When Al(CH3CH(CH2)CH3)3 adsorbed on Al-terminated RuAl(100) precovered with 22.3 Ru per nm² (lateral cell area: 1.61 nm²) is calculated with rev-vdW-DF2 (remark: a bond is so stretched that an adsorbate may be little more than its pieces; an adsorbed state may be short-lived; it may split as it lands; the search may have missed a lower arrangement of the layer), the q_Bader(ads) is 0.58 e, the adsorbate-induced work function change is -0.88 eV and the highest harmonic wavenumber of the adsorbate is 3003 cm^-1.

We ran r2SCAN+rVV10 on a bilayer of BiTeBr (Te-Bi-Br from the bottom) on BiTeBr (Br-Bi-Te from the bottom) with its upper layer shifted 5/12 of the cell's long diagonal from AcB BaC stacking (sites lettered from the bottom, anions in capitals, AcB CbA is at 1/3) (remark: not checked against measurements) and found that its E_rel (reference: AcB CbA stacking) is 9.36 meV per unit cell and its d_int (distance between the layers' facing atomic planes) is 3.437 angstrom.

We ran HSE06 hybrid DFT on a C atom (bonded to 4 Si at 1.80 to 1.91 Å; 1.8 Å from the defect's centre; 0.3 Å into the 4H-SiC from the interface) at a Si dangling bond (backed by three C) (charge +1; 0.6 Å into the 4H-SiC from the interface) in a stack of SiO2 on 4H-SiC(1-100) (remark: one small model of the interface) and found that its carbon partial atomic charge (IAO scheme, ground state) is -1.11 e.

When the Mg-O pair (Mg_C–O_C) in C (space group Fd-3m, no. 227) (net charge 0, C1 with pseudo-Cs symmetry) is calculated with PBEsol at r2SCAN's lattice (remark: the ground state's spin is unsure), the ⟨d(O–C)⟩ over 2 C neighbors of the defect O is 1.426 angstrom.

We ran HSE06 ΔSCF on r2SCAN+rVV10 geometries on an F atom (bonded to C, and to Al of the surface; F-C 1.43 Å, F-surface Al 1.97 Å) of intact adsorbed hexafluoroacetylacetone (enol) on clean AlN(10-10) (adsorbed at an areal density of 1.08/nm²) (remark: its lab check passed, but had no case like this; at best metastable, as a reacted form is lower) and found that its F 1s BE (vs. E_vac of the adsorbate-free surface, one-point calibration to experiment) is 693.93 eV.

We ran RPBE on Mg diffusion along the coincidence interface of Cu(111) with C-terminated 3C-SiC(-1-1-1) (lattices matched 13:9 by surface cells, in-plane rotation 13.9°, SiC lattice strained to fit by -1.4% and -1.4%) (remark: the same calculation in r2SCAN missed its lab check; an idealized interface) and found that its ΔE_sub of Mg relative to the most stable Mg state there is 0.00 eV and its relative energy of the substitutional Mg–vacancy pair on Cu sites, referenced to the most stable Mg state there is 0.28 eV.

When the reaction Ir(hfac)(CO)2* → Ir(hfac)(CO)* + CO* on Ir(111) precovered with 5.6 CO per nm² (1.61 nm² cell, hfac: hexafluoroacetylacetonate) is calculated with r2SCAN+rVV10//rev-vdW-DF2 (remark: the same calculation in rev-vdW-DF2 missed its lab check on clean surfaces' barriers), the activation barrier relative to the adsorbed reactant is 0.15 eV, the E_TS relative to the gas-phase reactant is -2.25 eV and the ΔΔE_TS (covered − clean, each vs. gas phase) is 1.08 eV.

When Rh incorporated on the Ti sublattice in rutile TiO2 (space group P42/mnm, no. 136) (charge +2, spin 3/2, about C2 symmetry, nucleus: O with 3 Ti at 1.93 to 1.99 Å, 4.5 Å from the atom with the most spin, mean of 4 alike) is calculated with PBEsol on HSE06 geometries (remark: the ground state is unsure; the sign means little, as η is near 1), the ¹⁷O quadrupolar coupling constant C_Q is 0.96 MHz.

We ran r2SCAN meta-GGA on the Si-Si pair (Si_C–Si_C) in 4H-SiC (space group P63mc, no. 186) (4H polytype, charge +1, Cs symmetry, local vibrational mode: the 3rd highest of 3, in a phonon gap) and found that its modal KE fraction (nearby Si, maximum of 3 values) is 0.24, its fraction of the mode's kinetic energy localized on the defect's Si atom is 0.18, its fraction of the mode's kinetic energy on a nearby Si atom (2nd largest contribution among 3 such atoms) is 0.10, its mode kinetic energy fraction on the 3rd-largest contributor of 3 nearby Si atoms is 0.07, its fraction of the mode's kinetic energy on one Si atom 2.17 Å from the defect Si atom is 0.07 and its kinetic-energy fraction of the mode carried by the higher-contributing of 2 Si atoms 2.16 Å from the defect's Si is 0.06.

We ran r2SCAN meta-GGA on a Zn atom (bonded to 5 O; 3.50 Å from the defect) at interstitial H (charge -1; as H on metal; nearest metals Ga at 1.6 Å, Ga at 2.3 Å, Ga at 2.5 Å, Ga at 2.7 Å and Ga at 3.0 Å) in a-In–Ga–Zn–O with cation ratio In:Ga:Zn = 2:3:1 (remark: not checked against measurements; a learned potential made the glass; usually not the lowest form at this charge; without the cell's charged background, about 0.2 eV higher per unit of positive charge; with the core hole its sign may differ) and found that its ΔE_B(Zn 1s, initial state) with respect to the pristine-film Zn average is 0.10 eV and its change in the atom's initial-state Zn 1s binding energy on introducing the defect is -0.03 eV.

When the gas-phase oxidative addition MoBr4 + H2O → MoH(OH)Br4 is calculated with ωB97M-V//ωB97X-D3(BJ) (remark: this method missed its lab check on activation energies; a lower saddle may exist), the enthalpic barrier at 298 K from infinitely separated reactants along the singlet reaction path is 218.6 kJ/mol.

When an interfacial O vacancy in Al-doped HfO2/SiO2 on Si(001) (0.8 Å into the amorphous SiO2 from interface 2, the first interface of SiO2 with HfO2, total charge 0, reaction: Si-Si + H2 → Si-H + H-Si) is calculated with HSE06 hybrid DFT (remark: one path at one site in one model; an end point may not be fully relaxed; may include a change elsewhere in the stack; more than one step, with one saddle converged; not checked against measurements), the activation energy of the forward reaction is 2.65 eV.

When an O atom (bonded to 2 In and 2 Zn; 2.70 Å from the defect) (the lower in coupling of 2 such) at an O vacancy with one H 4.6 Å away (charge -1; as H on metal; the missing O was bonded to 3 In and 1 Zn; the metals nearest to the vacant site are In at 1.7 Å, In at 2.3 Å, In at 2.5 Å, In at 2.5 Å and Zn at 3.5 Å) in amorphous In-Zn oxide (In:Zn = 1:1) is calculated with r2SCAN meta-GGA (remark: such values missed their lab check; a learned potential made the glass; it may ionize in a larger cell; metals trap two of the electrons, and in HSE06 such forms are almost never as stable as charge +1), the ¹⁷O NMR quadrupolar coupling parameter C_Q is -1.99 MHz and the EFG asymmetry parameter η is 0.67.

We ran harmonic transition-state theory on r2SCAN+rVV10//rev-vdW-DF2 on breakdown of RhCl(PF3)2* into RhCl(PF3)* and PF3* on an Rh(211) surface carrying a preadsorbed O layer of 7.9 atoms per nm² (lateral cell area: 1.78 nm²) (remark: the same calculation in rev-vdW-DF2 missed its lab check on clean surfaces' barriers; the surface itself rearranges; the layer rearranges into a higher form than its reference, and a lower one may exist; it may split as it lands; the barrier may be far too high, as the path may not begin at the reactant's lowest pose; the slab's lower magnetic state isn't used; may be too fast, as any rise to the separated fragments isn't counted) and found that its log10 of the rate constant of the forward reaction in s⁻¹ at 200 °C is 9.8, its log10 of the rate constant of the forward reaction in s⁻¹ at 300 °C is 10.2 and its log10 of the rate constant of the forward reaction in s⁻¹ at 400 °C is 10.5.

When a Ga dangling bond (backed by three N) with added NH2 near the interface of SiO2 on the polar faces of Al0.25Ga0.75N (0.6 Å into the Al0.25Ga0.75N from interface 1, the metal face, (0001), of Al0.25Ga0.75N against SiO2) is calculated with HSE06 hybrid DFT (remark: one site in one model; its depth differs with its charge; this method missed its lab check), the isotropic 14N hyperfine parameter at the most spin-polarized atom in charge state +1 is 39.1 MHz.

We ran DD-PBE0 on HSE06 geometries on the B-Be pair (B_N–Be_B) in h-BN (space group P63/mmc, no. 194) (at the measured lattice, charge 0, spin 1/2, about Cs symmetry, nucleus: B with 2 N at 1.41 to 1.47 Å and 1 B at 1.59 Å, 1.59 Å from the atom with the most spin, mean of 2 alike) and found that its ¹¹B Fermi contact term A_iso is -22.7 MHz, its dipolar hyperfine coupling T of ¹¹B (A∥ = a_iso + 2T) is 3.39 MHz, its nuclear quadrupole coupling constant of ¹¹B is 4.09 MHz and its site spin magnetisation (Voronoi-cell integration) is 0.058 electrons.